Crystal  Case  Method  Remark  Result
single interstitial V atom in a-SiO2  charge 0, mean over cells' lowest sites  DFT (r2SCAN)  this method missed its lab check; a learned potential made the glass  distance between V and the closest atom 1.92 Å
gaseous ZrCl2(OH)2  name: dichlorodihydroxozirconium  PBE0-D3(BJ)//ωB97X-D3(BJ)  not checked against measurements  IP_vert 10.92 eV; IP_ad 10.35 eV; electron affinity E(optimized neutral) − E(optimized anion) 0.49 eV; first VDE of the corresponding monoanion 1.67 eV
the gas-phase dissociative electron attachment e⁻ + AlHFCl → AlFCl⁻ + H  -  PBE0-D3(BJ)//ωB97X-D3(BJ)  not checked against measurements  thermochemical threshold at 0 K 1.31 eV
vacancy-compensated Ga-doped Hf0.5Zr0.5O2 in the antipolar Pbca structure, 6.25% Ga on cation sites, 1.56% V_O on O sites  stress-free, one quasi-random Hf15Zr15Ga2O63 cell  DFT (PBEsol)  not checked against measurements  energy difference from the polar Pca2_1 phase, E − E(Pca2_1) -1.9 meV per formula unit
gaseous Hf(SiMe3)(OMe)3⁻  doublet, anion of: trimethoxo(trimethylsilyl)hafnium  ωB97X-D3(BJ)  the ion is at best metastable  Hirshfeld charge of the hafnium atom 0.48 e; Hirshfeld charge on the trimethylsilyl ligand -0.50 e; algebraically smallest sum of Hirshfeld atomic charges over one CH₃O ligand -0.37 e; highest Hirshfeld charge on a methoxy ligand -0.31 e; Hirshfeld Nα − Nβ for the Hf atom 0.71; Hirshfeld spin population on the trimethylsilyl ligand 0.17
La-doped layered hexagonal AlN (8.33% of cation sites, layers held flat)  clamped to the wurtzite phase's (0001) plane at +2% biaxial strain, one quasi-random Al44La4N48 cell  DFT (LDA)  not checked against measurements  energy relative to the wz film 290.2 meV per formula unit
4H-carborundum  B_C–O_C pair, in its lowest form at each charge  hybrid DFT (HSE06)  not checked against measurements  change in defect formation energy at -1.5% volumetric strain under hydrostatic deformation, charge state -1, Fermi level at the VBM 163 meV; change in defect formation energy at +1.5% volumetric strain under hydrostatic deformation, charge state -1, Fermi level at the VBM -167 meV; formation energy at -2% (001) biaxial strain relative to the unstrained crystal, charge state -1, Fermi level at the valence band maximum 160 meV; formation energy at +2% (001) biaxial strain relative to the unstrained crystal, charge state -1, Fermi level at the valence band maximum -448 meV; formation enthalpy change of the defect in charge state -1 with uniaxial loading along [100] to -1% strain, preferred orientation, Fermi energy at the valence-band edge -170 meV; formation enthalpy change of the defect in charge state -1 with uniaxial loading along [100] to +1% strain, preferred orientation, Fermi energy at the valence-band edge -182 meV
ZnF2(110) surface  reaction Zn* + 2 F* + PMe3(g) → Zn vacancy + ZnF2(PMe3)(g) at a top Zn atom (originally bonded to 5 F), 1.65 nm² cell  ωB97M-V//r2SCAN+rVV10  not checked against measurements  overall reaction energy per atom removed 2.86 eV